Crystal & Space group & System & Functional & Remark & Result \\
\hline
rhombohedral Sc$_2$PbSb & R$\bar{3}$m, No. 166 & - & PBEsol & - & average DOS within approximately ±0.2 eV of the Fermi level 0.406 states/eV per atom; mean magnitude of the group velocity on the Fermi surface 5.418 10⁵ m/s \\
Ca2Mn3As2O2 & I-4m2 & - & PBEsol+U+SOC & - & average DOS within approximately ±0.2 eV of the Fermi level 0.180 states/eV per atom; maximum local spin moment 4.442 μB; maximum absolute local orbital moment 0.014 μB \\
tetragonal BaPtSi$_3$ & I4mm, No. 107 & - & LDA (VWN) & - & average DOS within approximately ±0.2 eV of the Fermi level 0.345 states/eV per atom \\
hexagonal CuHgAs & P6$_3$mc, No. 186 & - & HSEsol & doubtful: it relaxed to a cell whose proportions differ from the given one's by over 8% & average DOS within approximately ±0.2 eV of the Fermi level 0.168 states/eV per atom \\
cubic IrGe$_2$ & Fm$\bar{3}$m, No. 225 & - & LAK & - & average DOS within approximately ±0.2 eV of the Fermi level 0.405 states/eV per atom; mean magnitude of the group velocity on the Fermi surface 7.513 10⁵ m/s \\
B20 PdAl & - & biaxial ε$_∥$ = +1%, (001) plane & PBEsol & - & average DOS within approximately ±0.2 eV of the Fermi level 0.267 states/eV per atom; elastic strain energy 2.407 meV/atom; mean in-plane stress σ$_∥$ (positive = tensile) 2.692 GPa \\
cubic IrPdCuGa & F$\bar{4}$3m, No. 216 & under 5 GPa & MS2 & - & average DOS within approximately ±0.2 eV of the Fermi level 0.349 states/eV per atom; mean magnitude of the group velocity on the Fermi surface 5.674 10⁵ m/s \\
Nb4GeSiN2 & P-6m2 & - & r2SCAN & - & average DOS within approximately ±0.2 eV of the Fermi level 0.454 states/eV per atom \\
TaPt2 & Cmcm & +3% shear strain between [001] and [100] & SG4 & - & average DOS within approximately ±0.2 eV of the Fermi level 0.446 states/eV per atom; elastic strain energy 5.029 meV/atom; shear stress σ$_s$ 3.415 GPa \\
hexagonal Ti$_4$AlN$_2$S & P$\bar{6}$m2, No. 187 & in the Ti$_4$AlC$_2$S lattice & HSE06 & - & average DOS within approximately ±0.2 eV of the Fermi level 0.417 states/eV per atom \\
rhombohedral ordered EuSe$_{0.25}$Te$_{0.75}$ & R$\bar{3}$m, No. 166 & - & PBEsol+U & - & average DOS within approximately ±0.2 eV of the Fermi level 0.028 states/eV per atom; spin polarisation in the vicinity of the Fermi level 99.85 %; maximum local spin moment 6.734 μB \\
tetragonal Y$_2$NBi & P4/nmm, No. 129 & - & TM & - & average DOS within approximately ±0.2 eV of the Fermi level 0.104 states/eV per atom \\